r²SCAN with the gap of HSE06, with independent particles run on Pb3MoO6 [No. 11] finished: film extinction coefficient at 193 nm = 1.38, index of refraction of the film at 193 nm = 2.27